First-principles data

Y6SnSe3S2 (space group C2/m) was studied in r2SCAN, where its density of states at the Fermi level with spin-orbit coupling equals 0.33 per eV per atom.